Computed values

Crystal, Case, Functional, Remark, Result
"silicon (100) (clean p(2×2) asymmetric-dimer starting surface, HCl uptake 5.1 nm⁻²)", "recoil ejection of SiHCl from the surface, outward momentum normal to the surface imparted to the entire SiHCl moiety, attached via 2 Si–Si bonds with its Si lying 1.93 Å beneath the topmost atom, 1.18 nm² simulation cell, 0 K", PBEsol on r2SCAN geometries, the same calculation in r2SCAN missed its lab check on differences between elements' cohesive energies, "E_removal (neutral SiHCl to infinite separation, unrelaxed) 4.30 eV"
dimerized Si0.5Ge0.5(100) (2×1) precovered with one H per dimer atom and loaded with an additional 1.6 HCl per nm², "recoil ejection of GeH2 from the surface, kick along the outward normal to the group GeH2 as a whole, which has 1 Ge-Ge and 1 Ge-Si bonds to the surface and whose Ge lies 1.82 Å below the highest atom, 1.22 nm² cell at 0 K", r2SCAN+rVV10 on r2SCAN geometries, not checked against measurements, "E_removal (neutral GeH2 to infinite separation, unrelaxed) 4.58 eV"
"initially bare TiN(100), then modified (N replaced by 3 F: 1.4 per nm²)", "recoil ejection of F from the surface, momentum imparted along the outward normal to the topmost atom, F, held to the surface by 1 F-Ti bond, 0.71 nm² surface cell at 0 K", PBEsol on r2SCAN geometries, not checked against measurements, rigid dissociation energy for loss of neutral F (no atoms relaxed) 6.25 eV
α-cristobalite SiO2(101) at a coverage of 4.9 Cl/nm², "recoil ejection of O from the surface, O recoil perpendicular to and away from the surface, site 1.87 Å below the outermost atom, 2 O–Si surface bonds, cell area 1.63 nm², 0 K", HSE06 on r2SCAN geometries, not checked against measurements, rigid dissociation energy for loss of neutral O (no atoms relaxed) 9.16 eV